DFT results

According to SevenNet-0 (machine-learned potential), Hf2CSi [Imm2] has a lowest zone-center optical phonon frequency (negative if imaginary) of 106.2 cm⁻¹. According to PET-OMat-S (machine-learned potential), MgPt2Al [P21] has a lowest zone-center optical phonon frequency (negative if imaginary) of 74.80 cm⁻¹. According to MACE-MPA-0 (machine-learned potential), Tl3Cl2I [P-6m2] has a lowest zone-center optical phonon frequency (negative if imaginary) of 18.72 cm⁻¹. According to SevenNet-l3i5 (machine-learned potential), IrTiO4 [I-4m2] has a lowest zone-center optical phonon frequency (negative if imaginary) of 61.98 cm⁻¹. At the PET-MAD-S 1.6 (machine-learned potential) level, LuKF4 [R-3m] shows a lowest zone-center optical phonon frequency (negative if imaginary) of 84.67 cm⁻¹. According to PET-OMAD-S (machine-learned potential), GaCuSeTe [Cc] has a lowest zone-center optical phonon frequency (negative if imaginary) of 54.29 cm⁻¹. According to GGA-PBEsol, AlMoTiC [P-3m1] has a lowest zone-center optical phonon frequency (negative if imaginary) of 94.73 cm⁻¹. At the PET-OMat-S (machine-learned potential) level, ordered In0.4Al0.6P0.8As0.2 [Imm2] shows a lowest zone-center optical phonon frequency (negative if imaginary) of 60.42 cm⁻¹. At the GGA-PBEsol level, Al4N3F3 [C2] shows a lowest zone-center optical phonon frequency (negative if imaginary) of 188.4 cm⁻¹. At the GGA-PBEsol level, MoHfN2 [P-6m2] shows a lowest zone-center optical phonon frequency (negative if imaginary) of 155.3 cm⁻¹. At the GGA-PBEsol level, ordered Mg0.2Cd0.4Zn0.4Te [Imm2] shows a lowest zone-center optical phonon frequency (negative if imaginary) of 25.90 cm⁻¹. According to PET-OMat-S (machine-learned potential), RuNiGe2 [Pmn21] has a lowest zone-center optical phonon frequency (negative if imaginary) of 95.78 cm⁻¹. At the GGA-PBE level, Al2CS [P3m1] shows a lowest zone-center optical phonon frequency (negative if imaginary) of 147.8 cm⁻¹. According to GGA-PBEsol, ordered Hg0.2Zn0.8S [R3m] has a lowest zone-center optical phonon frequency (negative if imaginary) of 26.31 cm⁻¹. According to GGA-PBE, ZnNa2GeO4 [C2/m] has a lowest zone-center optical phonon frequency (negative if imaginary) of 146.2 cm⁻¹. At the GGA-PBE level, ordered Sc0.5In0.5N [R-3m] shows a lowest zone-center optical phonon frequency (negative if imaginary) of 123.8 cm⁻¹. According to PET-MAD-S 1.6 (machine-learned potential), ordered PbS0.8Se0.2 [R-3m] has a lowest zone-center optical phonon frequency (negative if imaginary) of 29.83 cm⁻¹. At the PET-OMAD-S (machine-learned potential) level, ordered W0.5Mo0.5GeSi [Cmmm] shows a lowest zone-center optical phonon frequency (negative if imaginary) of 166.3 cm⁻¹. At the PET-OMat-S (machine-learned potential) level, MnFePdNi [Pmm2] shows a lowest zone-center optical phonon frequency (negative if imaginary) of 133.1 cm⁻¹. According to GGA-PBEsol, ZnCdNF [P3m1] has a lowest zone-center optical phonon frequency (negative if imaginary) of 52.09 cm⁻¹. According to MACE-MPA-0 (machine-learned potential), Ru3Ni [Cmc21] has a lowest zone-center optical phonon frequency (negative if imaginary) of 114.4 cm⁻¹. According to GGA-PBEsol, MoTiN2 [P-6m2] has a lowest zone-center optical phonon frequency (negative if imaginary) of 245.9 cm⁻¹. According to MACE-MPA-0+D3(BJ) (machine-learned potential), ordered Sn0.5Ge0.5Sb2Te4 [Cm] has a lowest zone-center optical phonon frequency (negative if imaginary) of 40.27 cm⁻¹. At the EAM (force field) level, Co5Fe2 [C2/m] shows a lowest zone-center optical phonon frequency (negative if imaginary) of 112.9 cm⁻¹.